Simulation summary

We ran r2SCAN+rVV10 on the reaction Y-O-H* + SiH3(NiPr2) → Y-O-SiH3* + HNiPr2 (next cycle's ligand exchange; following O-H* + YCp3 → O-Y(C5H5)2* + CpH and then O-Y(C5H5)2* + H2O → O-Y(C5H5)(OH)* + CpH and then O-Y(C5H5)(OH)* + H2O → O-Y(OH)2* + CpH; the grafted Y is bonded to three O and one OH of the surface) on (101) surface of α-cristobalite SiO2 with 4.9 Q³ silanols per nm² (1.63 nm² supercell) (remark: this method missed its lab check on barriers; a barrierless path may exist; a surface group had already gained or lost an atom, unlike in the equation; the reference surface relaxed to a lower form; the starting fragment isn't quite the equation's) and found that its activation energy from the adsorbed state is 0.55 eV, its E_TS relative to the separated reactants is -0.37 eV, its backward activation energy from the adsorbed product complex is 1.06 eV and its maximum rise in energy from any state to a later one on the full reaction and desorption profile is 0.55 eV. When the first transition state in the aqueous cleavage of the Ge-O bond of Ge(OH)3-OSiH3 (a cluster model of SiGe's oxide) by HF (1 further explicit water, etchant at 1 mol/L, associative path; at this point: Ge-F forms and 2 H transfers) is calculated with B3LYP-D4/C-PCM, the Ge–O distance to the leaving group is 1.806 angstrom, the modulus of the imaginary frequency ω_i is 170 cm^-1, the germanium–fluorine separation along the forming bond is 2.224 angstrom and the angle between the forming bond and the leaving-group bond is 179 deg. We ran binary-encounter-Bethe (BEB) theory on Hartree-Fock orbitals with an ωB97M-V threshold on gaseous Ir(NH2)2 (name: diamidoiridium) (remark: not checked against measurements) and found that its electron collisional ionisation rate coefficient in a Maxwellian plasma with kT_e = 2 eV is 4.5e-16 m³/s. When a C atom (in C6H18N3Ti; bonded to 3 H and N; one of 6 alike) of the adsorbed product of the step O-H* + Ti(NMe2)4 → O-Ti(NMe2)3* + HNMe2 on hexagonal La2O3(0001) hydroxylated to 10.0 OH groups/nm² (adsorbed at an areal density of 0.83/nm²) is calculated with PBEsol ΔSCF on r2SCAN+rVV10 geometries (remark: its lab check passed, but had no case like this; one of several forms of this termination; the surface is metastable, as it has a lower form; the product may have lower forms; a little less sure, as it converged slowly), the C 1s binding energy (referenced to the vacuum level of the adsorbate-free surface, calibrated to one measured line) is 289.22 eV. When N_O defect near the interface between amorphous Al2O3 and the amorphous InGaZn4O7 beneath it (site in the amorphous Al2O3 film, 0.0 Å off interface 1, bonds to 2 aluminum and 2 zinc) is calculated with HSE06 (remark: one site in one model; not converged with the cell's size; this method missed its lab check; includes rebonding), the mass-weighted displacement ΔQ between charge states +1 and -1 is 17.7 amu^½ Å. When the reaction AlH2(EtCp)* → AlH2* + (EtCp)* on Al-terminated Ni2Al3(10-11) is calculated with harmonic transition-state theory on rev-vdW-DF2 (remark: this method missed its lab check on barriers), the log10 of the backward rate constant in site⁻¹ s⁻¹ at 300 °C and unit coverages is 4.9 and the log10 of the reactive sticking coefficient at 300 °C is 0.0. We ran ωB97M-V/SMD//B3LYP-D4 on the fourth intermediate in the aqueous cleavage of the Si-N bond of Si(NH2)2(OH)-NHSiH3 (a cluster model of silicon nitride) by HF with acetic acid (3 further explicit waters, etchant at 1 mol/L, its parts already together, associative path; at this point: adduct) and found that its Wiberg bond order (WBO) of the silicon–nitrogen bond to the leaving group is 0.65 and its leaving N atom charge (IAO) is -1.19 e. We ran rev-vdW-DF2 on the TS for inward diffusion of F at Si-terminated Mo3Si(110) (F coverage 10.3 nm⁻² (7 per cell), least strongly bound atom between its lowest-energy surface and subsurface (depth ≤ 2.15 Å) sites, others stay on the surface) (remark: the saddle leads to a state with another adatom moved) and found that its height of the fluorine atom over the uppermost atoms of the pristine surface is -2.21 angstrom, its F–Si nearest-neighbour distance is 1.78 angstrom, its F–Mo nearest-neighbour distance is 2.11 angstrom, its nearest-neighbor F–F distance between this atom and the rest of the layer is 4.08 angstrom and its net Bader charge of F is -0.95 e. We ran r²SCAN on an O self-interstitial in hafnium oxide HfO2 (space group Pca21, No. 29) (spin magnetic moments of 1 and 0 μB in charge states +1 and 0, respectively) (remark: one charge is never the lowest (negative U)) and found that its mass-weighted displacement ΔQ between charge states +1 and 0 is 2.80 amu^½ Å and its max. atomic displacement, +1/0 is 0.25 angstrom. When a Ga atom (bonded to 4 O; 3.65 Å from the defect) at interstitial H (charge -1; as H on metal; nearest metals Zn at 1.6 Å, Ga at 1.7 Å, Ga at 3.2 Å, Ga at 3.5 Å and Zn at 3.6 Å) in amorphous In-Ga-Zn oxide (In:Ga:Zn = 2:3:1) is calculated with r²SCAN (remark: not checked against measurements; a learned potential made the glass; usually not the lowest form at this charge; without the cell's charged background, about 0.2 eV higher per unit of positive charge; with the core hole its sign may differ), the initial-state ΔBE(Ga 1s) vs. the Ga mean in the defect-free film is -0.39 eV and the change in the atom's initial-state Ga 1s binding energy on introducing the defect is 0.05 eV. We ran ωB97M-V//ωB97X-D3(BJ) on the gas-phase dissociation WOCl4(py)⁺ → WCl4(py)⁺ + O (py: pyridine) (remark: not checked against measurements) and found that its dissociation energy D_0 is 3.57 eV. We ran HSE06-D3(BJ)//r2SCAN+rVV10 on the etch step (*Ge)2(*GeF)GeF + MeOH(g) → (*Ge)2(*GeF)Ge(OCH3) + HF(g) (MeOH replacing F) on Ge(100)-(2×1), with one F on each dimer atom (1.28 nm² cell) (remark: r2SCAN+rVV10 missed its lab check on barriers) and found that its activation energy from the adsorbed state is 0.46 eV, its barrier height relative to the separated reactants is -0.19 eV, its backward barrier from the surface-bound products is 0.42 eV and its largest forward energy span between any two states of the reaction profile, including desorption is 0.60 eV. When the reaction Si(OCH3)4(g) + SiH3N(CH3)2(g) → Si(N(CH3)2)(OCH3)3(g) + SiH3OCH3(g) (ligand exchange) is calculated with ωB97X-D3(BJ), the length of the new silicon–nitrogen bond in the first reaction product is 1.70 angstrom, the Mayer bond index for the Si-N bond formed in the first product is 1.18, the Hirshfeld stockholder charge on the first product's silicon atom is 0.53 e, the Si-O bond length in the second product (bond formed by the reaction) is 1.65 angstrom, the Mayer bond order of the second product's new silicon–oxygen bond is 1.13 and the Hirshfeld charge on Si in the second product is 0.38 e. We ran DD-r2SCAN on Al-site Mn in cubic AlAs (lowest-energy structure taken separately for each charge) (remark: not checked against measurements) and found that its transition level ε(1+/0) measured from the VBM is 0.14 eV, its pressure coefficient of ε(+1/0) − E_V is 5 meV/GPa and its pressure coefficient of the depth of the (+1/0) charge transition level below the conduction band edge is -23 meV/GPa. We ran r²SCAN on Au segregant at the O-terminated Cu(111)/SiO2(0001) coincidence interface (SiO2 as α-quartz) (most favorable segregation site, 1 solute per 0.66 nm², supercell with 4:1 surface cells, rotation angle 0°, in-plane strains in SiO2 of 2.8% and 2.8%) (remark: an idealized interface, with no sites tried inside the SiO2) and found that its shortest Au–Cu interatomic distance involving the solute is 2.53 angstrom, its shortest Au–O interatomic distance involving the solute is 3.12 angstrom, its Bader charge on the Au solute atom is -0.50 e and its volume of the Voronoi polyhedron around the Au solute is 14.3 Å^3. We ran HSE06 on Ga vacancy near the interface of coherently strained Al0.25Ga0.75N on GaN(0001) (6.1-Å depth in Al0.25Ga0.75N relative to interface 2, where Al0.25Ga0.75N meets the (000-1) N-face of GaN, 4 bonds to N) (remark: one site in one model) and found that its spin-only total magnetic moment of the supercell, charge state -1 is 2 Bohr magnetons, its shortest N-N distance across the vacancy in charge state -1 is 3.47 angstrom and its maximum on-site spin moment from Hirshfeld partitioning, on N, charge state -1 is 0.73 Bohr magnetons.